First-principles data

Compound & Symmetry & System & Functional & Remark & Specific surface energy [J m-2] & observed \\
\hline
stishovite (SiO2) & P42/mnm & (001) surface, 5.4 Å film & GGA-PBEsol & doubtful: it includes the strain energy of another functional's geometry & 1.76 & SiO2 (amorphous): mean surface energy 0.26 J/m² (siloxane (Si-O-Si) surface) \\
monoclinic ordered Sn$_{0.5}$Ge$_{0.5}$O$_2$ (001) surface & P2$_1$/c & 4.9 Å film & PBE+D3(BJ) & doubtful: it includes the strain energy of another functional's geometry & 1.45 & - \\
rutile MoO2 & P42/mnm & (001) surface, 5.4 Å film & DFT-LDA & - & 1.63 & - \\
rhombohedral ordered Hf$_{0.5}$Zr$_{0.5}$Se$_2$ (11-20) surface & R-3m & 9.9 Å film & GGA-PBEsol & - & 0.01 & - \\
trigonal BaCa$_2$F$_6$ (10-10) surface & P-3m1 & 7.0 Å film & SevenNet-l3i5 (machine-learned potential) & - & 0.50 & - \\
wurtzite GaP & P63mc & (11-20) surface, 7.7 Å film & WC & - & 0.75 & GaP (zinc-blende, F-43m): surface energy 1.9 J/m² ((110) face) \\
LiGaO2 & Pna21 & (100) surface, 10.8 Å film & DFT-LDA & doubtful: it includes the strain energy of another functional's geometry & 1.74 & - \\
ε-diindium trisulfide (0001) surface & - & 5.9 Å film & GGA-PBE & doubtful: it includes the strain energy of another functional's geometry & 0.30 & - \\